Calculated properties

1. the gas-phase insertion RhH(CO)4 + SiF2 → Rh(SiHF2)(CO)4: transition-state theory with Eckart tunneling on ωB97M-V//ωB97X-D3(BJ) (remark: this method missed its lab check on rates; may be far slower at low pressure) log10 of the rate constant in cm³ molecule⁻¹ s⁻¹ (100 °C, high-pressure limit) -29.4, log10 of the rate constant in cm³ molecule⁻¹ s⁻¹ (200 °C, high-pressure limit) -26.3, log10 of the rate constant in cm³ molecule⁻¹ s⁻¹ (300 °C, high-pressure limit) -24.2, log10 of the rate constant in cm³ molecule⁻¹ s⁻¹ (400 °C, high-pressure limit) -22.8
2. amorphous Ga₂O₃, Ga atom (with a share of the trapped electrons; neighbours O at 1.82, 1.92 and 1.95 Å; nearest metal Ga at 2.33 Å; 3.89 Å from the defect) at interstitial H (charge -1; as a hydroxyl; nearest metals Ga at 2.5 Å, Ga at 2.5 Å, Ga at 2.8 Å, Ga at 2.9 Å and Ga at 3.1 Å): r²SCAN ΔSCF (remark: not checked against measurements; a learned potential made the glass; metals trap two of the electrons; without the cell's charged background, about 0.2 eV higher per unit of positive charge) core-level Ga 2p binding-energy shift (relative to its element's mean in the defect-free film) -0.60 eV
3. amorphous InGaZnO₄ cooled from the melt at 3 K/ps, Zn atom (neighbours O at 2.02, 2.06, 2.07 and 2.12 Å; H at 1.72 Å; nearest metal Zn at 2.82 Å; 1.72 Å from the defect) at an O vacancy with one H 4.4 Å away (charge +1; as H on metal; the missing O was bonded to 2 Ga and 1 Zn; the metals nearest to the vacant site are Ga at 1.8 Å, Ga at 2.0 Å, Zn at 2.7 Å, Zn at 2.9 Å and Zn at 3.2 Å): r2SCAN (remark: such values missed their lab check; a learned potential made the glass) quadrupole coupling C_Q of ⁶⁷Zn 17.3 MHz, field-gradient asymmetry η 0.23
4. zircon-type ZrSiO₄, migration of the Ca interstitial, path: the lowest for long-range travel along one line, charge +2: r2SCAN (remark: not checked against measurements) lowest principal value of the saddle's elastic dipole less the ground state's orientation average (positive if it expands the crystal) -2.9 eV, middle principal value of the saddle's elastic dipole less the ground state's orientation average (positive if it expands the crystal) -1.2 eV, highest principal value of the saddle's elastic dipole less the ground state's orientation average (positive if it expands the crystal) 1.3 eV
5. silanol-terminated SiO₂(101) in the α-cristobalite structure, αOH = 4.9 OH/nm² (single silanols only), reaction O-Co(C5H5)* + MeOH → O-Co(OMe)* + CpH (co-reactant's ligand exchange; following O-H* + CoCp2 → O-Co(C5H5)* + CpH; the grafted Co is bonded to one O and one OH of the surface), in-plane supercell area 1.63 nm²: ωB97M-V//r²SCAN+rVV10 (remark: not checked against measurements; the reference surface isn't in its lowest form; the reference surface relaxed to a lower form) reaction energy (from the separated reactants to the separated products) 0.52 eV, reaction energy (from the separated reactants to the adsorbed products, before desorption) -0.39 eV, desorption energy of the gaseous product 0.91 eV
6. one Rh atom adsorbed on two epitaxial Rh monolayers constrained to the in-plane lattice of their Cu(111) substrate: transition-state theory on RPBE (remark: not checked against measurements; the adatom is partly embedded, or the surface buckles under it; probably depends on the cell's size; the added element's arrangement is assumed; the prefactor is assumed, and may be tenfold off) rate per path of hopping in the second easiest direction (25 °C) 6.5e+10 s⁻¹, rate per path of hopping in the second easiest direction (100 °C) 2e+11 s⁻¹
7. Si(111), with one OH on each top Si atom, reaction O-H* + SiMe3(NMe2) → O-SiMe3* + HNMe2 (first ligand exchange), in-plane supercell area 1.15 nm²: rev-vdW-DF2//r²SCAN+rVV10 (remark: r2SCAN+rVV10 missed its lab check on barriers) activation barrier (largest rise from a minimum to a saddle) 0.50 eV, transition-state energy (relative to the separated reactants) -0.21 eV, reverse barrier (largest rise from a minimum to a saddle) 0.95 eV
8. N-terminated rock-salt TaN(111) / CsCl-type NiAl(110) junction, stack given from the bottom upwards, 11:8 matched surface cells, coherency strain up to 1.8%, azimuthal misorientation 8° between successive crystals' close-packed rows: r²SCAN + Landauer transport (remark: this method missed its lab check on sharp joins of pure metals; an idealized interface; a form of nearly equal energy has another resistance; a layer is distorted or partly rebuilt) specific resistance 6.66 fΩ m², Landauer conductance per area 0.1342 ×10¹⁵ S/m²